rhombohedral CdCl2 (space group R-3m, no. 166), two-dimensional structure, 5 ML | PBE+D3(BJ) | nearest-neighbor distance averaged over all atoms: 2.656 angstrom | height difference Δz between the highest and lowest atoms: 26.42 angstrom | mean spacing of neighbouring layers: 5.876 angstrom